DFT results

Task: estimate the r2SCAN+D3(BJ) result for a sheet of AsP5 (Cm) (1 layer).
Answer: direction-averaged hole mass m$_h$ (harmonic mean) 0.263 m₀

Task: estimate the HISS result for the (010) W$_3$Mo$_2$Ni surface (Amm2) (d$_{slab}$ = 9.7 Å) (remark: doubtful: it includes the strain energy of another functional's geometry).
Answer: E$_{surf}$ 3.6 J/m^2

Q: What does PBEsol give for the (110) Nb$_5$W$_3$ surface (P4/mmm) (d$_{slab}$ = 9.1 Å)?
A: The density of states N(E) averaged over approximately E$_F$ ± 0.2 eV is 0.968 states/eV per atom.

Q: What does PET-OMat-S (machine-learned potential) give for Sr$_2$CoVO$_6$ (Fm$\bar{3}$m)?
A: The polycrystalline longitudinal sound velocity is 7.083 km s⁻¹, the shear sound speed (polycrystalline) is 4.115 km s⁻¹ and the Debye temperature Θ$_D$ from the average sound velocity is 604.8 K.

Task: estimate the PBEsol result for V substituting for Ti in C54 TiSi2 (Fddd) (1 in 12).
Answer: density of states N(E) averaged over approximately E$_F$ ± 0.4 eV 0.352 states/eV per atom

Task: estimate the r2SCAN+D3(BJ) result for the (10$\bar{1}$0) Li$_3$LaAs$_2$ surface (P$\bar{3}$m1) (d$_{slab}$ = 18.7 Å).
Answer: electron affinity (EA) 3.5 eV

Task: estimate the PBEsol result for Ag substituting for Pd (4-fold site) in Pd7BiAs2 (Fmmm) (1 in 21).
Answer: density of states N(E) averaged over approximately E$_F$ ± 0.4 eV 0.470 states/eV per atom

Q: What does PBEsol give for the (010) LaPdAuSn$_2$ surface (P2$_1$/m) (d$_{slab}$ = 4.6 Å)?
A: The density of states N(E) averaged over approximately E$_F$ ± 0.2 eV is 0.823 states/eV per atom.

Task: estimate the LDA result for the (010) Cu$_2$InSeS$_2$ surface (Cc) (d$_{slab}$ = 11.6 Å) (remark: doubtful: it includes the strain energy of another functional's geometry).
Answer: E$_{surf}$ 0.7 J/m^2

Task: estimate the r2SCAN result for CoPtGe$_2$ (P2$_1$/m).
Answer: lattice parameter along the a axis 5.359 angstrom, unit-cell edge length b 3.561 angstrom and lattice constant c 6.118 angstrom

Q: What does r2SCAN give for ordered Sr$_2$Al$_{0.5}$Ga$_{2.5}$ (Amm2)?
A: The mass density is 4.275 g/cc, the ⟨d$_{NN}$⟩ is 2.869 angstrom, the lattice parameter along the a axis is 4.337 angstrom, the unit-cell edge length b is 4.827 angstrom, the lattice constant c is 26.94 angstrom and the Ga–neighbour distance averaged over the 2 closest atoms is 2.521 angstrom.

Q: What does HSE06 give for the (10$\bar{1}$0) TiNb$_2$C surface (P6$_3$/mmc) (d$_{slab}$ = 5.3 Å)?
A: The calculated E$_g$ is 0.0 eV.

Task: estimate the r2SCAN+D3(BJ) result for the (010) KAuSe surface (Cmcm) (d$_{slab}$ = 16.3 Å).
Answer: electron affinity (EA) 2.3 eV

Q: What does PBEsol give for a neutral In vacancy ($\mathrm{V_{In}}$) (site 1 of 2) in In$_4$GaB$_2$As$_7$ (Imm2) (28-atom cell, chemical potentials of the pure elements)?
A: The defect formation energy is 2.1 eV.

Task: estimate the HSE06 result for FeCoPt$_6$ (Fm$\bar{3}$m).
Answer: formation enthalpy -0.4 eV atom⁻¹

Q: What does HSE06 give for B replacing Al ($\mathrm{B_{Al}}$) (site 2 of 4) in In$_3$GaAl$_4$As$_8$ (Pm) (6.25% B substitution)?
A: The calculated widest gap in the density of states around E$_F$ is 1.445 eV and the calculated E$_{gap}$ (HOMO-LUMO) is 1.445 eV.